DFT results

## Sc2AlN3 in Immm
PET-OMat-S (machine-learned potential) results
Hill shear modulus: 146.7 GPa
VRH Young's modulus: 356.8 GPa
Poisson's ratio (Voigt–Reuss–Hill average): 0.216
speed of sound (longitudinal, polycrystalline): 9.882 km s⁻¹
transverse elastic wave velocity in the polycrystal: 5.947 km s⁻¹
elastic Debye temperature θ_D: 891.3 K

## Be4ReGa in F-43m, Cd substituting for Ga, 1 in 4
WC results
DOS near E_F (about ±0.4 eV): 0.460 states/eV per atom

## PbAl2SnO6 in R3
DFT (PBEsol) results
CBM effective mass: 0.55 m_e

## Ca2Pb3Sn3 in P-4m2, Y substituting for Ca (next to 4 Pb and 8 Sn), 25% Y
DFT (PBE) results
remark: doubtful
DOS near E_F (about ±0.4 eV): 0.458 states/eV per atom

## CuFeTi2O6 in R3, Ta(Ti) (site 2 of 2), 1 in 8
DFT (PBEsol) results
substitution energy: 0.39 eV

## Hf3Zr2S9Se in Cm, I(S) (site 4 of 9), 1 in 18
DFT-LDA results
remark: doubtful: it includes the strain energy of another functional's geometry
substitution energy: 0.58 eV

## Ni5AgIn6 in Pmmm
revTPSS results
DOS near E_F (about ±0.4 eV): 0.493 states/eV per atom

## Ga4AlIn3Sb8 in R3m
SevenNet-l3i5 (machine-learned potential) results
formation energy: -0.12 eV atom⁻¹

## Sn4S5Se3 in Pm, 2D sheet, 2 layers
PBE+D3(BJ) results
mean nearest-neighbor separation: 2.614 Å
z_max − z_min of the atomic positions: 9.220 Å
average layer spacing d_avg: 5.921 Å

## CuInPI in I212121, Zn(Cu), 12.5% Zn
DFT (PBE) results
lattice constant a: 5.873 Å
cell parameter along the b axis: 6.129 Å
cell length c: 12.64 Å
average nearest-neighbor distance at the 2-coordinate dopant site: 2.346 Å
relative change in volume per atom: 1.145 %

## Sn3Ge8Si3 in Cm
AM05 results
DOS near E_F (about ±0.4 eV): 0.085 states/eV per atom

## zinc-blende SnC in F-43m
DFT (PBEsol) results
calculated E_g: 0.80 eV